DFT results

## TaNi5 (Cmmm, #65), -2.25% (001) biaxial strain
HISS results
volume per atom: 11.1 Å³/atom

## SrTaNO2 (P4mm, #99)
SCAN results
electron effective mass: 0.51 m_0